First-principles data

- Sn2TeSe2S4 (C2): MS0 (remark: doubtful: it includes the strain energy of another functional's geometry) mixing energy relative to Sn2TeS6 and Sn2TeSe6 in the P-31m structure 3.714 meV/atom